Simulation summary

When an O atom (bonded to 3 In; to 4 In without the defect; 3.08 Å from the defect) at an O vacancy (charge 0; the missing O was bonded to 4 In; nearest metals In at 1.9 Å, In at 2.1 Å, In at 2.3 Å, In at 3.0 Å and Ga at 3.2 Å) in indium gallium oxide (amorphous, 3 In per 1 Ga) is calculated with HSE06 on r²SCAN geometries (remark: such values missed their lab check; a learned potential made the glass; it may ionize in a larger cell), the nuclear quadrupole coupling constant C_Q of ¹⁷O is 4.13 MHz.

When an O atom (bonded to 1 In and 2 Ga; 2.90 Å from the defect) at interstitial H (charge -1; as H on metal; nearest metals Zn at 1.8 Å, In at 1.9 Å, In at 2.8 Å, Ga at 2.8 Å and In at 3.1 Å) in underdense amorphous InGaZnO4 of density 5.24 g/cm³ is calculated with LAK on r²SCAN geometries (remark: such values missed their lab check; a learned potential made the glass; usually not the lowest form at this charge; the sign means little, as η is near 1), the nuclear quadrupole coupling constant C_Q of ¹⁷O is -5.61 MHz.

When an O atom (bonded to 2 In, 1 Ga and 1 Zn at 1.90 to 2.37 Å) in amorphous In-Ga-Zn-O (In:Ga:Zn = 4:2:3) (quenched structure 3, no defects) is calculated with HSE06 on r²SCAN geometries (remark: such values missed their lab check; a learned potential made the glass), the nuclear quadrupole coupling constant C_Q of ¹⁷O is 2.30 MHz.

When an O atom (bonded to 2 In and 1 Zn; 3.90 Å from the defect) at interstitial H (charge +1; as a hydroxyl; nearest metals Zn at 2.4 Å, Zn at 2.4 Å, In at 2.5 Å, Zn at 2.8 Å and In at 2.9 Å) in amorphous In-Ga-Zn-O (In:Ga:Zn = 5:1:6) is calculated with HSE06 on r²SCAN geometries (remark: such values missed their lab check; a learned potential made the glass), the nuclear quadrupole coupling constant C_Q of ¹⁷O is 4.59 MHz.

We ran r²SCAN on an O atom (bonded to 1 In, 1 Ga and 1 Zn; 3.09 Å from the defect) at an O vacancy (charge 0; the missing O was bonded to 1 In, 1 Ga and 2 Zn; nearest metals Ga at 1.7 Å, Zn at 1.7 Å, Zn at 1.9 Å, In at 2.8 Å and Ga at 3.5 Å) in amorphous In-Ga-Zn-O (In:Ga:Zn = 1:3:6) (remark: such values missed their lab check; a learned potential made the glass; the sign means little, as η is near 1) and found that its nuclear quadrupole coupling constant C_Q of ¹⁷O is 4.27 MHz and its asymmetry parameter of the nuclear quadrupole interaction is 0.93.

We ran HSE06 on r²SCAN geometries on an O atom (bonded to 3 In and 1 Ga; 2.52 Å from the defect) at an O vacancy holding one H (charge -1; as H on metal; the missing O was bonded to 4 In; nearest metals In at 1.8 Å, In at 2.0 Å, In at 2.6 Å, In at 2.8 Å and In at 3.4 Å) in amorphous In-Ga-Zn-O (In:Ga:Zn = 4:1:1) (remark: such values missed their lab check; a learned potential made the glass; it may ionize in a larger cell; metals trap two of the electrons, and in HSE06 such forms are almost never as stable as charge +1) and found that its nuclear quadrupole coupling constant C_Q of ¹⁷O is -1.96 MHz.

We ran r²SCAN with semicore states on an O atom (bonded to 4 Zn at 1.91 to 2.03 Å) in gallium zinc oxide (amorphous, 1 Ga per 2 Zn) (quenched structure 2, no defects) (remark: such values missed their lab check; a learned potential made the glass) and found that its nuclear quadrupole coupling constant C_Q of ¹⁷O is 1.28 MHz.

When an O atom (bonded to 3 Ga; 3.66 Å from the defect) at interstitial H (charge -1; as a hydroxyl; nearest metals Ga at 2.4 Å, Ga at 2.5 Å, Ga at 2.5 Å, Ga at 2.6 Å and Ga at 2.7 Å) in amorphous Ga2O3 is calculated with LAK on r²SCAN geometries (remark: such values missed their lab check; a learned potential made the glass; metals trap two of the electrons, and in HSE06 such forms are almost never as stable as charge +1; includes a lasting rearrangement of the glass), the nuclear quadrupole coupling constant C_Q of ¹⁷O is 5.78 MHz.

When an O atom (bonded to 2 In, 1 Ga and 1 Zn at 1.85 to 2.31 Å) in amorphous In-Ga-Zn-O (In:Ga:Zn = 1:1:2) (quenched structure 1, no defects) is calculated with LAK on r²SCAN geometries (remark: such values missed their lab check; a learned potential made the glass), the nuclear quadrupole coupling constant C_Q of ¹⁷O is -2.61 MHz.

When an O atom (bonded to 1 Ga and 2 Zn; 3.01 Å from the defect) at an O vacancy (charge +2; the missing O was bonded to 3 Ga; nearest metals Ga at 2.3 Å, Ga at 2.6 Å, Ga at 2.8 Å, Ga at 2.8 Å and Zn at 2.9 Å) in amorphous In-Ga-Zn oxide (In:Ga:Zn = 1:3:2) is calculated with LAK on r²SCAN geometries (remark: such values missed their lab check; a learned potential made the glass), the nuclear quadrupole coupling constant C_Q of ¹⁷O is 5.24 MHz.

We ran r²SCAN on an O atom (bonded to 1 In, 1 Ga and 2 Zn at 1.90 to 2.16 Å) in amorphous In-Ga-Zn-O (In:Ga:Zn = 1:2:1) (quenched structure 1, no defects) (remark: such values missed their lab check; a learned potential made the glass) and found that its nuclear quadrupole coupling constant C_Q of ¹⁷O is -1.76 MHz and its asymmetry parameter of the nuclear quadrupole interaction is 0.20.

When an O atom (bonded to 1 In and 3 Zn; 2.95 Å from the defect) at an O vacancy holding one H (charge +1; as H on metal; the missing O was bonded to 1 In and 3 Zn; nearest metals Zn at 1.7 Å, In at 2.1 Å, Zn at 2.2 Å, Zn at 2.5 Å and Zn at 3.1 Å) in indium zinc oxide (amorphous, 1 In per 3 Zn) is calculated with HSE06 on r²SCAN geometries (remark: such values missed their lab check; a learned potential made the glass), the nuclear quadrupole coupling constant C_Q of ¹⁷O is 5.47 MHz.

When an O atom (bonded to 2 In and 1 Ga; 3.78 Å from the defect) at interstitial H (charge -1; as a hydroxyl; nearest metals Ga at 2.5 Å, Ga at 2.7 Å, In at 2.8 Å, In at 3.0 Å and Ga at 3.2 Å) in amorphous In-Ga-Zn-O (In:Ga:Zn = 2:3:1) is calculated with LAK on r²SCAN geometries (remark: such values missed their lab check; a learned potential made the glass; it may ionize in a larger cell; metals trap two of the electrons, and in HSE06 such forms are almost never as stable as charge +1), the nuclear quadrupole coupling constant C_Q of ¹⁷O is 5.02 MHz.

We ran LAK on r²SCAN geometries on an O atom (bonded to 2 In and 1 Zn at 2.01 to 2.14 Å) in amorphous In-Ga-Zn-O (In:Ga:Zn = 2:1:1) (quenched structure 6, no defects) (remark: such values missed their lab check; a learned potential made the glass) and found that its nuclear quadrupole coupling constant C_Q of ¹⁷O is -3.32 MHz.

We ran HSE06 on r²SCAN geometries on an O atom (bonded to 3 In and 1 Zn; 3.03 Å from the defect) at an O vacancy holding one H (charge -1; as H on metal; the missing O was bonded to 2 In and 2 Ga; nearest metals In at 2.0 Å, In at 2.3 Å, Ga at 2.3 Å, Ga at 2.3 Å and In at 2.9 Å) in amorphous In-Ga-Zn-O (In:Ga:Zn = 3:2:1) (remark: such values missed their lab check; a learned potential made the glass; it may ionize in a larger cell; metals trap two of the electrons, and in HSE06 such forms are almost never as stable as charge +1) and found that its nuclear quadrupole coupling constant C_Q of ¹⁷O is -2.11 MHz.

When an O atom (bonded to 3 In; 2.68 Å from the defect) at an O vacancy holding two H (charge +2; as one H on metal and a hydroxyl; the missing O was bonded to 3 In and 1 Zn; nearest metals In at 1.9 Å, In at 2.3 Å, Zn at 2.6 Å, In at 2.8 Å and In at 3.4 Å) in amorphous In-Ga-Zn oxide (In:Ga:Zn = 10:1:1) is calculated with r²SCAN (remark: such values missed their lab check; a learned potential made the glass), the nuclear quadrupole coupling constant C_Q of ¹⁷O is 0.70 MHz and the asymmetry parameter of the nuclear quadrupole interaction is 0.14.